First-principles data

[r2SCAN+rVV10] Cr2 Mn1 Te4 in Fd-3m: modulus of rigidity = 21.6 GPa, elastic modulus = 57.7 GPa, negative ratio of transverse to axial strain = 0.33, crystal density = 5.90 g/cm3, modulus of hydrostatic compression = 58.0 GPa, universal elastic anisotropy index = 0.23
[DFT-r2SCAN] Pt12CuSn3 in P4/mmm: real part of the dielectric constant at a wavelength of 633 nm = -0.45, imaginary part of the dielectric constant at a wavelength of 633 nm = 35
[r2SCAN+U] U2AmO6 in P2: electron effective mass m* = 7.60 m_0
[r2SCAN+rVV10 shifted to the HSE06 gap] C12H10Cl3NO3S in P21/m: static refractive index n(0) = 1.77, ion-clamped dielectric constant = 3.14, refractive index at 589 nm = 1.81, birefringence in the long-wavelength limit = 0.403, Δn at 589 nm = 0.453, Abbe number = 25
[DFT-r2SCAN] Fe14 Ga1 V1 in Cmmm: (ρλ)_max (worst transport axis) = 17.9 ×10⁻¹⁶ Ω m², transport spin polarization = 53 %
[DFT-r2SCAN] Ag2 Au3 Zn7 in P2/m: spectral width of the hyperbolic regime = 0.00 eV, average interband ε₂ between 800 and 2500 nm = 25
[DFT-r2SCAN] TeSeO4 in Cc: second-order elastic constant C44 = 29.2 GPa, second-order elastic constant C55 = 45.8 GPa, second-order elastic constant C66 = 25.1 GPa, second-order elastic constant C15 = 53.8 GPa, second-order elastic constant C25 = -1.0 GPa, second-order elastic constant C35 = 17.1 GPa
[DFT-r2SCAN] In1 O6 Sc1 Te1 in P312: modulus of rigidity = 80.9 GPa, elastic modulus = 209 GPa, negative ratio of transverse to axial strain = 0.29, crystal density = 5.86 g/cm3, modulus of hydrostatic compression = 159 GPa, universal elastic anisotropy index = 0.18
[DFT-r2SCAN] Br1 Cu1 O4 Tc1 in P-1: nearest-neighbour Tc–O distance = 1.68 angstrom, nearest-neighbour Cu–O distance = 1.97 angstrom, nearest-neighbour Cu–Br distance = 2.38 angstrom
[DFT-r2SCAN] As1 C2 Cr4 Ga1 in P-6m2: per-atom electron population of the occupied C(2p) states = 3.3, barycentre of the filled part of the C 2p band referenced to the Fermi energy = -4.39 eV, per-atom electron population of the occupied As(4s) states = 1.6, barycentre of the filled part of the As 4s band referenced to the Fermi energy = -11.70 eV, per-atom electron population of the occupied As(4p) states = 3.6, barycentre of the filled part of the As 4p band referenced to the Fermi energy = -4.05 eV
[DFT-r2SCAN] Al3 Fe1 Ru2 in P4/mmm: EFG tensor eigenvalue V_zz for Fe = -1.17 ×10²¹ V/m², η_Q(Fe) = 0.59, EFG tensor eigenvalue V_zz for Ru = -1.77 ×10²¹ V/m², η_Q(Ru) = 0.67, Ru quadrupolar coupling magnitude = 19.7 MHz, highest pure quadrupole resonance frequency of ruthenium = 5.49 MHz
[DFT-r2SCAN] Ru1 Sn1 Zr1 in P-62m: average Bader volume of Zr = 14.2 Å³, average Bader volume of Ru = 21.6 Å³, average Bader volume of Sn = 20.4 Å³